Simulation summary

| Formula | Functional | Remark | per-path rate constant for hopping in the direction with the second-lowest barrier at 25 °C [s⁻¹] | per-path rate constant for hopping in the direction with the second-lowest barrier at 100 °C [s⁻¹] | per-path rate constant for hopping in the direction with the second-lowest barrier at 250 °C [s⁻¹] | per-path rate constant for hopping in the direction with the second-lowest barrier at 400 °C [s⁻¹] |
|---|---|---|---|---|---|---|
| single molybdenum atom on the (100) face of tungsten | transition-state theory on r2SCAN+rVV10 | this method missed its lab check on barriers; the slab's magnetism may be an artefact | 1.2e-27 | 1.1e-19 | 1.3e-10 | 1.4e-05 |
| single molybdenum atom on the (110) face of copper | transition-state theory on PBEsol with r2SCAN+rVV10's prefactor | the same calculation in r2SCAN+rVV10 missed its lab check on barriers; the adatom is metastable, as it's lower once it enters or rearranges the surface; functionals disagree on its spin | 3.6e-16 | 1.5e-10 | 0.00039 | 1.4 |
| Cu/AlN(101̄0) (single adatom, bare surface) | transition-state theory on PBEsol with r2SCAN+rVV10's prefactor | the same calculation in r2SCAN+rVV10 missed its lab check on barriers | 4.7e-07 | 0.0034 | 84 | 23000 |
| single Al atom adsorbed on bare Si(100) in the p(2×2) asymmetric-dimer reconstruction | transition-state theory on PBEsol with r2SCAN+rVV10's prefactor | the same calculation in r2SCAN+rVV10 missed its lab check on barriers | 32000 | 1.6e+06 | 1.5e+08 | 1.8e+09 |
| single ruthenium atom on the (110) face of rhodium | transition-state theory on r2SCAN+rVV10 with PBEsol's prefactor | this method missed its lab check on barriers; functionals disagree on its spin; the slab's magnetism may be an artefact | 8e-17 | 3.9e-11 | 0.00012 | 0.45 |
| single copper atom on the clean, distorted (100) face of cubic TaN | transition-state theory on r2SCAN+rVV10 with rev-vdW-DF2's prefactor | this method missed its lab check on barriers; the slab's magnetism may be an artefact; a soft, vacancy-free slab, unlike the real crystal | 2.1e+07 | 2.1e+08 | 2.9e+09 | 1.2e+10 |
| single Rh atom adsorbed on clean orthorhombic NiSi(010) (Pnma axes, b shortest) | transition-state theory on r2SCAN+rVV10 | this method missed its lab check on barriers; the thin slab distorts; the surface is metastable, as it has a lower form | 8.8e-39 | 1.5e-28 | 6.9e-17 | 2e-10 |